Simulation summary

HfZrO4 (Pc), vacancy of O next to interstitial H, on the O site with 1 Hf + 2 Zr neighbours at a mean 2.11 Å, net spin 1 μB at charge -2 and 0 μB at charge -3 by HSE06 hybrid DFT (remark: such barriers missed their lab check, and real ones can be far lower) => classical capture barrier from the configuration-coordinate curves (electron capture at charge -2) 0.14 eV, Marcus capture barrier (electron capture at charge -2) 0.13 eV
ZnTe (F-43m), tellurium divacancy (VTe–VTe), most favourable atomic arrangement for each defect charge by DD-r²SCAN (remark: not checked against measurements) => relaxation volume (charge 0) -23.8 Å³, slope of the formation energy with tensile biaxial strain in the (001) plane (charge 0, minimum over orientations) 41 meV/%, slope of the formation energy with tensile biaxial strain in the (001) plane (charge 0, maximum over orientations) 125 meV/%, slope of the formation energy with tensile strain under uniaxial stress along [110] (charge 0, minimum over orientations) 8 meV/%, slope of the formation energy with tensile strain under uniaxial stress along [110] (charge 0, maximum over orientations) 88 meV/%
cubic diamond (C), substitutional Be next to substitutional S (BeC–SC), most favourable atomic arrangement for each defect charge by DD-r²SCAN => relaxation volume (charge -1, Fermi level at the valence band top) 11.1 Å³, relaxation volume (charge -1, Fermi level at the conduction band bottom) 10.3 Å³, slope of the formation energy with tensile biaxial strain in the (001) plane (charge -1, Fermi level at the valence band top, minimum over orientations) -704 meV/%, slope of the formation energy with tensile biaxial strain in the (001) plane (charge -1, Fermi level at the valence band top, maximum over orientations) -522 meV/%, slope of the formation energy with tensile strain under uniaxial stress along [110] (charge -1, Fermi level at the valence band top, minimum over orientations) -448 meV/%, slope of the formation energy with tensile strain under uniaxial stress along [110] (charge -1, Fermi level at the valence band top, maximum over orientations) -249 meV/%
α-Al2O3, C-for-O substitution next to a C-for-O substitution (CO–CO), charge +1, spin 1/2, about C1 symmetry, nucleus: Al with 5 O at 1.86 to 1.98 Å and 1 C at 2.04 Å, 2.04 Å from the atom with the most spin by PBEsol on HSE06 geometries (remark: the isotropic part lacks core polarization) => isotropic ²⁷Al hyperfine coupling a 74.2 MHz, axial ²⁷Al hyperfine coupling b (A∥ = a + 2b) 5.55 MHz
outward F diffusion at CoSi(100) (Co/Si termination), F coverage 5.1 atoms/nm² (4 per cell), most weakly bound atom moving from its most stable subsurface site (depth ≤ 2.15 Å) to its most stable surface site, the rest staying adsorbed by rev-vdW-DF2 + harmonic transition-state theory (remark: not checked against measurements; the saddle leads to a state with another adatom moved) => log10 of the rate constant in s⁻¹ (200 °C) 12.3, log10 of the rate constant in s⁻¹ (300 °C) 12.4, log10 of the rate constant in s⁻¹ (400 °C) 12.5
Ta interstitial in a-Ti35Al15N50, largest interstitial voids as initial sites, relaxed, arithmetic mean over sites by r2SCAN meta-GGA (remark: a learned potential made the glass) => Bader charge of Ta (at the easiest hop's saddle) 1.96 e, Bader volume of Ta (at the easiest hop's saddle) 13.2 Å³, magnetic moment of Ta (at the easiest hop's saddle) 0 μB, distance from Ta to its nearest atom (at the easiest hop's saddle) 2.00 Å
2H-MoS2, C-for-S substitution next to a W-for-Mo substitution (CS–WMo), 2H, expt. lattice constants, q = -1, Cs defect symmetry by r2SCAN meta-GGA => bond length C-W (at the defect) 2.038 Å, net spin moment 1 μB
amorphous 3:2:1 indium-gallium-zinc oxide, O atom (neighbours Ga at 1.89 Å (which has 3 O), Zn at 1.93 Å (4 O), In at 2.11 Å (5 O); 3.18 Å from the defect) at an O vacancy (charge 0; the missing O was bonded to 2 In, 1 Ga and 1 Zn; nearest metals Zn at 1.7 Å, Ga at 1.7 Å, In at 2.6 Å, In at 3.0 Å and In at 3.7 Å), convolved with a 1 eV broadening function, energies calibrated on the observed peak of ZnO by r²SCAN with a full core hole (remark: not checked against measurements; a learned potential made the glass) => peak cross-section of the O K-edge absorption (1st of 5 peaks) 0.68 Mb, peak cross-section of the O K-edge absorption (2nd of 5 peaks) 0.71 Mb, peak cross-section of the O K-edge absorption (3rd of 5 peaks) 0.70 Mb, peak cross-section of the O K-edge absorption (4th of 5 peaks) 0.72 Mb, peak cross-section of the O K-edge absorption (5th of 5 peaks) 0.44 Mb
gaseous InCl2(OEt), name: dichloro(ethoxo)indium by binary-encounter-Bethe (BEB) theory on G0W0 levels//ωB97X-D3(BJ) (remark: not checked against measurements) => total electron-impact ionization cross section at 12 eV 0.226 Å², total electron-impact ionization cross section at 15 eV 2.21 Å², total electron-impact ionization cross section at 20 eV 6.25 Å², total electron-impact ionization cross section at 30 eV 11.9 Å², total electron-impact ionization cross section at 50 eV 16.8 Å², total electron-impact ionization cross section at 70 eV 17.9 Å²
wurtzite AlN (P63mc), Be-for-Al substitution next to a Hf-for-Al substitution (BeAl–HfAl), charge -1, spin 1/2, about C1 symmetry, nucleus: Al with 4 N at 1.87 to 1.90 Å, 5.36 Å from the atom with the most spin by DD-PBE0 on HSE06 geometries => quadrupole coupling eQVzz/h of ²⁷Al 2.43 MHz, net spin on the atom (in its Voronoi cell) 0.006 electrons
the reaction SiHCH3* → SiCH3* + H* on Si-terminated Mo5Si3(110) by optB88-vdW//rev-vdW-DF2 (remark: the same calculation in rev-vdW-DF2 missed its lab check) => activation barrier from the adsorbed reactant 0.33 eV
diamond-cubic Ge, substitutional Al next to substitutional In (AlGe–InGe), total magnetic moment 1 μB for q = -1 and 0 μB for q = -2 by HSE06 + one-dimensional multiphonon theory (remark: the pair isn't bound at some charges; such values missed their lab check badly, and real capture can be far faster) => direct multiphonon capture cross-section at 300 K (electron capture at charge -1) 2e-17 cm², direct multiphonon capture cross-section at 150 K (electron capture at charge -1) 4.8e-18 cm², direct multiphonon capture cross-section at 450 K (electron capture at charge -1) 3.2e-17 cm², direct multiphonon capture coefficient at 300 K (electron capture at charge -1) 5e-10 cm³/s, activation energy of the capture cross-section near 300 K (electron capture at charge -1) 0.04 eV
In-Zn-O in the amorphous phase (In:Zn at. ratio 1:5), O atom (bonded to 1 In and 3 Zn; 2.67 Å from the defect) at an O vacancy holding one H (charge -1; as H on metal; the missing O was bonded to 1 In and 3 Zn; nearest metals Zn at 1.7 Å, Zn at 1.9 Å, In at 2.1 Å, Zn at 2.6 Å and Zn at 2.9 Å) by r2SCAN meta-GGA (remark: not checked against measurements; a learned potential made the glass; it may ionize in a larger cell; metals trap two of the electrons, and in HSE06 such forms are almost never as stable as charge +1; without the cell's charged background, about 0.2 eV higher per unit of positive charge; with the core hole its sign may differ) => initial-state O 1s binding-energy shift (relative to its element's mean in the defect-free film) -0.23 eV, initial-state O 1s binding-energy shift (relative to the same atom without the defect) -0.28 eV
first activated complex formed as HF splits the tantalum–oxygen bond of TaO(OH)2-OTaO(OH)2 (a cluster mimicking Ta2O5) in aqueous solution, 6 further explicit waters, etchant at 1 mol/L, a path on which the metal first binds the new group; at this point: Ta-F forms and 2 H transfers by B3LYP-D4/C-PCM => Ta-O distance (bond to the leaving group) 1.972 Å, magnitude of the imaginary frequency 71 cm-1, Ta-F distance (forming bond) 2.744 Å, angle between the forming bond and the bond to the leaving group 76 degrees
wurtzite InN (P63mc), interstitial O, charge +1, 1 unpaired electron, no free-carrier scattering, 1e20 defects/cm³ by HSE06 (partly with r²SCAN force constants) + T-matrix and Boltzmann transport (remark: the same calculation in r2SCAN missed its lab check on dopants that give free carriers; the defect's scattering is probably a little low; leaves out scattering by the defect's spin or reorientation; from a small supercell, whose images affect the defect strongly; rough, as an atom is too loosely held to be harmonic) => lattice thermal conductivity at 300 K (perpendicular to c) 65.1 W/(m K), lattice thermal conductivity at 300 K (along c) 66.5 W/(m K)
rutile SnO2 (P42/mnm), Ti on Sn's site, net spin 1 μB at charge +1 and 0 μB at charge 0 by HSE06 hybrid DFT (remark: such barriers missed their lab check, and real ones can be far lower) => classical capture barrier from the configuration-coordinate curves (electron capture at charge +1) 0.36 eV
amorphous 1:3:6 indium-gallium-zinc oxide, O atom (bonded to 1 In, 1 Ga and 1 Zn; 2.90 Å from the defect) at an O vacancy holding one H (charge +1; as H on metal; the missing O was bonded to 1 Ga and 3 Zn; nearest metals Zn at 1.7 Å, Zn at 2.1 Å, Ga at 2.7 Å, Zn at 2.7 Å and Ga at 3.5 Å) by HSE06 on r²SCAN geometries (remark: such values missed their lab check; a learned potential made the glass) => quadrupole coupling C_Q of ¹⁷O 5.31 MHz
dissociation of adsorbed HCOOH into adsorbed COOH and H on Ru(10-15) with 1.8 preadsorbed ethylbenzene molecules per nm², 1.69 nm² cell, PhEt: ethylbenzene by rev-vdW-DF2 (remark: not checked against measurements; an adsorbed state may be short-lived) => reaction energy (each species adsorbed separately) -0.64 eV
a-Al3O3N, one N2 molecule, min.-energy site, 1 cell, d(center–nearest atom) = 2.11 Å in pristine glass, min. contact d(N···Al) = 2.33 Å by r²SCAN+rVV10 (remark: not checked against measurements; a learned potential made the glass; for the intact gas, which may also react with the glass) => solution energy (from the free gas, negative if bound) 2.26 eV, zero-point correction to the solution energy 0.08 eV
NH2/NH-terminated β-Si3N4(0001) (6.0 NH2 nm⁻², 6.0 NH nm⁻²), band of the rock of NH2 bonded to Si (6 modes per cell) at the reacting site before the step N-H* + HfBr4 → N-HfBr3* + HBr, in-plane cell area of 1.5 nm² by r²SCAN+rVV10 (remark: such values missed their lab check in r2SCAN+rVV10) => harmonic wavenumber of the band's lowest mode 871 cm-1, harmonic wavenumber of the band's highest mode 901 cm-1, harmonic wavenumber (as seen by a field normal to the surface) 899 cm-1, harmonic wavenumber (as seen by a field parallel to the surface) 880 cm-1
amorphous In-Ga oxide (In:Ga = 3:1), O atom (bonded to 4 In; 2.64 Å from the defect) at an O vacancy holding one H (charge +1; as H on metal; the missing O was bonded to 4 In; nearest metals In at 2.0 Å, In at 2.2 Å, In at 2.4 Å, In at 2.6 Å and In at 3.3 Å) by r2SCAN meta-GGA (remark: not checked against measurements; a learned potential made the glass; without the cell's charged background, about 0.2 eV higher per unit of positive charge; with the core hole its sign may differ) => initial-state O 1s binding-energy shift (relative to its element's mean in the defect-free film) 0.22 eV, initial-state O 1s binding-energy shift (relative to the same atom without the defect) 0.41 eV
the reaction Rh(C2H4)2(acac)* → Rh(CH3C(O)CHC(CH2)O)(C2H4)2* + H* on Rh(211) precovered with 5.6 CH3 per nm², 1.78 nm² cell, acac: acetylacetonate by harmonic transition-state theory on RPBE//rev-vdW-DF2 (remark: may be too fast, as any rise to the separated fragments isn't counted; the reactant is unbound in this method, so this means little) => log10 of the forward rate constant in s⁻¹ (200 °C) 2.9, log10 of the forward rate constant in s⁻¹ (300 °C) 4.6, log10 of the forward rate constant in s⁻¹ (400 °C) 5.7
pristine C54 TiSi2(001), C atom (bonded to 3 H and N; C-N 1.44 Å) of intact adsorbed SiH(NMe2)3, surface coverage 0.64 nm⁻² by RPBE ΔSCF on r²SCAN+rVV10 geometries (remark: its lab check passed, but had no case like this; the thin slab distorts; the surface is metastable, as it has a lower form) => core-level C 1s binding energy (from the Fermi level, calibrated to one measured line) 286.25 eV
MgZn3Se4 (P-43m), As on Zn's site, an ordered alloy, with the pure elements as reservoirs by HSE06 hybrid DFT (remark: not checked against measurements) => formation energy with Fermi level in mid gap 3.03 eV, most stable charge with Fermi level in mid gap 1 e, formation energy with Fermi level at valence band top (charge +2) 1.46 eV, formation energy with Fermi level at valence band top (charge +1) 1.71 eV, formation energy with Fermi level at valence band top (charge 0) 3.49 eV, formation energy with Fermi level at valence band top (charge -1) 5.80 eV
β-Ga2O3 (C2/m), Ca on Ga's site next to interstitial H, in its lowest form at each charge by HSEsol (remark: not checked against measurements) => transition level above valence band (+1/0) 0.44 eV, pressure coefficient of the transition level's height above the valence band (+1/0) 11 meV/GPa, pressure coefficient of the transition level's depth below the conduction band (+1/0) 33 meV/GPa
Cl-Si(100)(2×1) with one Si-Cl bond on each dimer atom, one impact of a neutral 75 eV Ar atom, along the surface normal, aimed 0.1 Å off the outermost atom (Cl), line of flight 0.10 Å from Cl located 1.9 Å above the top and 0.67 Å from Si at the top, substrate at 0 K by r2SCAN meta-GGA (remark: not checked against measurements; the slab is thin for this impact; not converged with the k-mesh; a longer run might end differently; one trajectory, not a mean) => lasting energy change (of the relaxed slab and whatever left it, at rest, over the untouched slab and the free projectile) 17.73 eV
dried amorphous SiO2 substrate with exposed, strained silicon sites and 1.4 × 10¹⁴ free OH groups per cm², C atom (bonded to 2 H, N and C) of intact adsorbed (3-aminopropyl)triethoxysilane, surface coverage 0.69 nm⁻² by PBEsol ΔSCF on r²SCAN+rVV10 geometries (remark: not checked against measurements; one small patch, and a learned potential made the glass; the surface is metastable, as it has a lower form) => core-level C 1s binding-energy shift (relative to C bonded to 2 H, N and C in gaseous APTES) 1.34 eV
CH4 adsorbed on Si-terminated CoSi2(111) precovered with 5.4 CH3 per nm², 1.12 nm² cell by optB88-vdW//rev-vdW-DF2 (remark: the same calculation in rev-vdW-DF2 missed its lab check on clean surfaces; the surface itself rearranges) => adsorption energy (negative if bound) -0.22 eV, change in adsorption energy from the clean surface (positive if weaker) -0.06 eV
a single Pd adatom at a close-packed step of Nb(110) by transition-state theory on r²SCAN+rVV10 with PBEsol's prefactor (remark: this method missed its lab check on barriers; the program warned about an electronic state; the slab's magnetism may be an artefact) => rate per path of hopping along the step's foot (25 °C) 59000 s⁻¹, rate per path of hopping along the step's foot (100 °C) 1.9e+06 s⁻¹, rate per path of hopping along the step's foot (250 °C) 1e+08 s⁻¹, rate per path of hopping along the step's foot (400 °C) 9.5e+08 s⁻¹
V_O defect in amorphous In-Zn oxide, In/Zn = 2/1, site-averaged by HISS + transition-state theory with r²SCAN prefactors (remark: a learned potential made the glass; not checked against measurements) => log10 of the lowest-barrier hop's rate per second (charge +2, the vacancy moves, at 100 °C) 2.3, log10 of the lowest-barrier hop's rate per second (charge +2, the vacancy moves, at 250 °C) 5.4
zero-bias MIM junction of FE Hf0.5Zr0.5O2(111) (Pca2_1) with Ru(0001) on both sides, 6 cation planes thick, ordered alloy, hcp Ru strained to fit the film, abrupt single-domain model, polarization counted from cubic fluorite, with Pt in place of the metal of the electrode's first plane at its top interface, at the top electrode by RPBE on r²SCAN+rVV10 geometries (remark: the same calculation in r2SCAN+rVV10 missed its lab check; includes any change in the interface's bonding) => change in the electron barrier on polarization switching (pointing away from the electrode minus toward it) 0.21 eV
V_O–H complex near the a-Al2O3/a-SiO2 interface, a-SiO2 side of interface 1, d = 0.5 Å by r2SCAN meta-GGA (remark: one site in one model; includes a wider rearrangement of the stack; not checked against measurements) => binding energy (positive if bound) relative to a free H atom (Fermi level at the CBM of amorphous Al2O3) 2.95 eV